Computed values

Formula, Symmetry, Case, Method, Remark, ρ_0 [μΩ cm], ρ_res/c (c = defect concentration) [μΩ cm per % of sites]
cubic Al3Sc, Pm-3m, "randomly distributed substitutional Nb on Sc sites, 2.9 per 100 lattice sites, or 12% of the Sc sites, atoms at rest, averaged over directions", PBEsol + Kubo-Greenwood, the extrapolation to zero broadening is over 20% unsure, 15.1, 5.2